First-principles data

| Crystal | Symmetry | Theory | Result |
|---|---|---|---|
| V₂RhGa | I4/mmm, no. 139 | PET-OMat-S (machine-learned potential) | Hill shear modulus 75.09 GPa; VRH Young's modulus 197.6 GPa; elastic tensor component C11 277.2 GPa; elastic tensor component C12 117.1 GPa; elastic tensor component C13 144.1 GPa; elastic tensor component C33 246.3 GPa |
| Sc₆Ir₃RhSn₂ | I4mm, no. 107 | SevenNet-0 (machine-learned potential) | Hill shear modulus 25.39 GPa; VRH Young's modulus 70.95 GPa; maximum phonon frequency at Γ (simulation cell) 213.1 cm^-1; E_mix (ref. Sc₃Ir₂Sn and Sc₃Rh₂Sn, both P4/mmm) -5.411 meV atom⁻¹; Poisson's ratio νH in the Hill approximation 0.397; speed of sound (longitudinal, polycrystalline) 4.149 km/s |
| Y₂ScIn₂ | P4/mbm, no. 127 | MACE-MPA-0 (machine-learned potential) | Hill shear modulus 27.29 GPa; VRH Young's modulus 70.16 GPa; elastic tensor component C11 79.48 GPa; elastic tensor component C12 36.79 GPa; elastic tensor component C13 46.23 GPa; elastic tensor component C33 72.60 GPa |
| MoInO4 | P21/c | DFT-PBEsol | Hill shear modulus 58.46 GPa; VRH Young's modulus 156.2 GPa; Poisson's ratio νH in the Hill approximation 0.336; speed of sound (longitudinal, polycrystalline) 6.092 km/s; transverse sound velocity vt of the polycrystalline aggregate 3.025 km/s; elastic-constant Debye temperature TD 442.7 K |
| K2TeBr4 | I4/mmm | DFT-PBEsol | Hill shear modulus 5.84 GPa; VRH Young's modulus 14.88 GPa; elastic tensor component C11 28.02 GPa; elastic tensor component C12 6.45 GPa; elastic tensor component C13 4.00 GPa; elastic tensor component C33 17.09 GPa |
| Hg₂Zn₃S₅ | Imm2, no. 44 | Stillinger-Weber (force field) | Hill shear modulus 23.65 GPa; VRH Young's modulus 64.32 GPa; Poisson's ratio νH in the Hill approximation 0.360; speed of sound (longitudinal, polycrystalline) 4.334 km/s; transverse sound velocity vt of the polycrystalline aggregate 2.027 km/s; elastic-constant Debye temperature TD 243.0 K |
| NiAg₆Zn | P4/mmm, no. 123 | MACE-MPA-0 (machine-learned potential) | Hill shear modulus 29.72 GPa; VRH Young's modulus 80.06 GPa; elastic tensor component C11 137.9 GPa; elastic tensor component C12 44.67 GPa; elastic tensor component C13 77.45 GPa; elastic tensor component C33 109.2 GPa |
| LaRuIrGa₂ | I4̄m2, no. 119 | MACE-MPA-0 (machine-learned potential) | Hill shear modulus 38.61 GPa; VRH Young's modulus 102.0 GPa; elastic tensor component C11 148.3 GPa; elastic tensor component C12 78.39 GPa; elastic tensor component C13 67.63 GPa; elastic tensor component C33 131.4 GPa |
| Sc₃C | Immm, no. 71 | PET-OMAD-S (machine-learned potential) | Hill shear modulus 45.66 GPa; VRH Young's modulus 112.3 GPa; Poisson's ratio νH in the Hill approximation 0.229; speed of sound (longitudinal, polycrystalline) 6.363 km/s; transverse sound velocity vt of the polycrystalline aggregate 3.771 km/s; elastic-constant Debye temperature TD 466.1 K |
| IrAlF₆ | R3̄, no. 148 | PET-MAD-S 1.6 (machine-learned potential) | Hill shear modulus 43.85 GPa; VRH Young's modulus 102.5 GPa; elastic tensor component C11 99.61 GPa; elastic tensor component C12 -3.20 GPa; elastic tensor component C13 45.23 GPa; elastic tensor component C33 122.6 GPa |
| CoAuCuSn₃ | P3̄m1, no. 164 | PET-OMat-S (machine-learned potential) | Hill shear modulus 30.59 GPa; VRH Young's modulus 82.16 GPa; elastic tensor component C11 116.0 GPa; elastic tensor component C12 75.86 GPa; elastic tensor component C13 63.74 GPa; elastic tensor component C33 148.6 GPa |
| Zn₃Se₂Te | Cc, no. 9 | Stillinger-Weber (force field) | Hill shear modulus 33.04 GPa; VRH Young's modulus 86.27 GPa; Poisson's ratio νH in the Hill approximation 0.305; speed of sound (longitudinal, polycrystalline) 4.679 km/s; transverse sound velocity vt of the polycrystalline aggregate 2.476 km/s; elastic-constant Debye temperature TD 282.8 K |
| La2Os4GaCu3C2 | I4mm | PET-MAD-S 1.6 (machine-learned potential) | Hill shear modulus 67.69 GPa; VRH Young's modulus 176.3 GPa; maximum phonon frequency at Γ (simulation cell) 683.4 cm^-1; Poisson's ratio νH in the Hill approximation 0.302; speed of sound (longitudinal, polycrystalline) 4.509 km/s; transverse sound velocity vt of the polycrystalline aggregate 2.401 km/s |
| Co₂Cu₄AgAl | Pmm2, no. 25 | EAM (force field) | Hill shear modulus 27.18 GPa; VRH Young's modulus 75.16 GPa; maximum phonon frequency at Γ (simulation cell) 289.5 cm^-1; Poisson's ratio νH in the Hill approximation 0.383; speed of sound (longitudinal, polycrystalline) 4.221 km/s; transverse sound velocity vt of the polycrystalline aggregate 1.840 km/s |
| RbKAgAs | P2₁/m, no. 11 | MACE-MPA-0 (machine-learned potential) | Hill shear modulus 8.65 GPa; VRH Young's modulus 22.52 GPa; Poisson's ratio νH in the Hill approximation 0.302; speed of sound (longitudinal, polycrystalline) 2.765 km/s; transverse sound velocity vt of the polycrystalline aggregate 1.473 km/s; elastic-constant Debye temperature TD 154.3 K |
| orthorhombic perovskite ZnGeO₃ | - | MACE-MPA-0 (machine-learned potential) | Hill shear modulus 98.34 GPa; VRH Young's modulus 251.8 GPa; Poisson's ratio νH in the Hill approximation 0.281; speed of sound (longitudinal, polycrystalline) 7.113 km/s; transverse sound velocity vt of the polycrystalline aggregate 3.929 km/s; elastic-constant Debye temperature TD 611.2 K |
| AgAu₃Hg₂O₈ | P1̄, no. 2 | MACE-MPA-0 (machine-learned potential) | Hill shear modulus 29.27 GPa; VRH Young's modulus 78.54 GPa; maximum phonon frequency at Γ (simulation cell) 571.7 cm^-1; E_mix (ref. Ag₂HgO₄ and Au₂HgO₄, both I41/a) -5.555 meV atom⁻¹; Poisson's ratio νH in the Hill approximation 0.342; speed of sound (longitudinal, polycrystalline) 3.410 km/s |
| ZrSe₅ | Cmcm, no. 63 | vdW-DF2 | Hill shear modulus 8.71 GPa; VRH Young's modulus 23.26 GPa; Poisson's ratio νH in the Hill approximation 0.335 |
| Ca₂ZrSnN₄ | P2/m, no. 10 | MACE-MPA-0 (machine-learned potential) | Hill shear modulus 97.54 GPa; VRH Young's modulus 240.2 GPa; Poisson's ratio νH in the Hill approximation 0.231; speed of sound (longitudinal, polycrystalline) 7.231 km/s; transverse sound velocity vt of the polycrystalline aggregate 4.277 km/s; elastic-constant Debye temperature TD 592.8 K |
| Mg2Zn2CdO5 | Imm2 | SevenNet-0 (machine-learned potential) | Hill shear modulus 36.96 GPa; VRH Young's modulus 100.1 GPa; maximum phonon frequency at Γ (simulation cell) 545.1 cm^-1; E_mix (ref. Mg₂Zn₃O₅ and Mg₂Cd₃O₅, both Imm2) 4.262 meV atom⁻¹; Poisson's ratio νH in the Hill approximation 0.354; speed of sound (longitudinal, polycrystalline) 5.918 km/s |
| Y₄Zn₃Al | R3̄m, no. 166 | MACE-MPA-0 (machine-learned potential) | Hill shear modulus 33.72 GPa; VRH Young's modulus 84.91 GPa; elastic tensor component C11 112.4 GPa; elastic tensor component C12 37.62 GPa; elastic tensor component C13 27.78 GPa; elastic tensor component C33 117.9 GPa |
| Sc4Ir3 | R-3m | PET-OMat-S (machine-learned potential) | Hill shear modulus 45.30 GPa; VRH Young's modulus 121.5 GPa; elastic tensor component C11 189.4 GPa; elastic tensor component C12 95.50 GPa; elastic tensor component C13 102.9 GPa; elastic tensor component C33 166.5 GPa |
| Ag₂HgGeSe₄ | I4̄2m, no. 121 | DFT-PBEsol | Hill shear modulus 14.59 GPa; VRH Young's modulus 40.29 GPa; elastic tensor component C11 67.34 GPa; elastic tensor component C12 50.10 GPa; elastic tensor component C13 51.00 GPa; elastic tensor component C33 67.80 GPa |
| YCu₂Ga₂ | P4/nmm, no. 129 | PET-OMat-S (machine-learned potential) | Hill shear modulus 33.87 GPa; VRH Young's modulus 90.41 GPa; elastic tensor component C11 126.1 GPa; elastic tensor component C12 64.29 GPa; elastic tensor component C13 79.02 GPa; elastic tensor component C33 125.9 GPa |
| Zn₄SSePo₂ | I4̄2m, no. 121 | DFT-PBEsol | Hill shear modulus 22.54 GPa; VRH Young's modulus 59.35 GPa; elastic tensor component C11 74.20 GPa; elastic tensor component C12 44.98 GPa; elastic tensor component C13 43.71 GPa; elastic tensor component C33 72.56 GPa |
| SrMg₅O₆ | C2/m, no. 12 | SevenNet-l3i5+D3(BJ) (machine-learned potential) | Hill shear modulus 83.37 GPa; VRH Young's modulus 206.0 GPa; maximum phonon frequency at Γ (simulation cell) 588.5 cm^-1; Poisson's ratio νH in the Hill approximation 0.235; speed of sound (longitudinal, polycrystalline) 7.813 km/s; transverse sound velocity vt of the polycrystalline aggregate 4.598 km/s |
| AgSb₃Te₄ | I4/mmm, no. 139 | MACE-MPA-0 (machine-learned potential) | Hill shear modulus 17.57 GPa; VRH Young's modulus 46.31 GPa; elastic tensor component C11 99.24 GPa; elastic tensor component C12 19.69 GPa; elastic tensor component C13 13.91 GPa; elastic tensor component C33 89.61 GPa |
| Zr₂Sn₃S₇Se₃ | Cm, no. 8 | MACE-MPA-0+D3(BJ) (machine-learned potential) | Hill shear modulus 22.80 GPa; VRH Young's modulus 56.96 GPa; Poisson's ratio νH in the Hill approximation 0.249 |
| Cd₂SeS | Cmmm, no. 65 | Stillinger-Weber (force field) | Hill shear modulus 27.54 GPa; VRH Young's modulus 71.17 GPa; E_mix (ref. CdSe and CdS, both P42/mnm) 2.794 meV atom⁻¹; Poisson's ratio νH in the Hill approximation 0.292; speed of sound (longitudinal, polycrystalline) 4.394 km/s; transverse sound velocity vt of the polycrystalline aggregate 2.381 km/s |
| Be₂CuGaSe₄ | I4̄2m, no. 121 | PET-OMAD-S (machine-learned potential) | Hill shear modulus 39.05 GPa; VRH Young's modulus 99.22 GPa; elastic tensor component C11 106.0 GPa; elastic tensor component C12 53.34 GPa; elastic tensor component C13 55.60 GPa; elastic tensor component C33 107.5 GPa |
| NbIr2 | I41/amd | PET-OMat-S (machine-learned potential) | Hill shear modulus 141.8 GPa; VRH Young's modulus 363.9 GPa; elastic tensor component C11 438.0 GPa; elastic tensor component C12 228.0 GPa; elastic tensor component C13 186.9 GPa; elastic tensor component C33 440.4 GPa |
| LaY₆LuSi₈ | Cm, no. 8 | PET-OMat-S (machine-learned potential) | Hill shear modulus 57.89 GPa; VRH Young's modulus 141.2 GPa; maximum phonon frequency at Γ (simulation cell) 349.5 cm^-1; E_mix (ref. LaY₃Si₄ and Y₃LuSi₄, both Cm) -2.602 meV atom⁻¹; Poisson's ratio νH in the Hill approximation 0.219; speed of sound (longitudinal, polycrystalline) 5.655 km/s |